Calculated properties

compound & space group & functional & result & observed \\
\hline
Zr2N2O & I4/mmm & DD-r2SCANH & computed smallest valence-to-conduction band gap at the same k-point 3.691 eV & - \\
spinel titanium(IV) sulfide & - & PBEsol & longitudinal sound velocity vl (polycrystalline) 5.318 km/s; polycrystalline shear wave velocity 3.060 km/s; Debye characteristic temperature from elastic data 382.6 K & TiS2 (P-3m1): Debye temperature 234 K (calorimetric, from T^3 term, counting one atom per mole, low-temperature heat capacity) \\